First-principles data

crystal	space group	theory	calculated band gap [eV]
In6P4SbAs	Pm	GGA-PBE	0.0